formula & symmetry & functional & density [g/cm³] & energy above competing phases [meV/atom] & cohesive energy [eV/atom] \\
\hline
Sc7CoBr12 & R-3 & r²SCAN+rVV10 & 4.23 & -12 & 4.30 \\